{"compound": "initially bare Si(111), with adatoms and rest atoms (2×2), then modified (added H: 2.6 per nm²)", "system": "recoil ejection of SiH from the surface, kick along the outward normal to the group SiH as a whole, which has 3 Si-Si bonds to the surface and whose Si lies 2.86 Å below the highest atom, 1.54 nm² cell at 0 K, one trajectory after a recoil of 8.937 eV", "method": "r2SCAN molecular dynamics", "magnetic moment within the SiH's atomic spheres (at 7.12 fs) [μB]": 0.00, "magnetic moment within the SiH's atomic spheres (at 14.88 fs) [μB]": 0.01, "magnetic moment within the SiH's atomic spheres (at 24.45 fs) [μB]": 0.10, "magnetic moment within the SiH's atomic spheres (at 36.15 fs) [μB]": 0.12, "magnetic moment within the SiH's atomic spheres (at 52.06 fs) [μB]": 0.09, "magnetic moment within the SiH's atomic spheres (at 75.76 fs) [μB]": 0.23}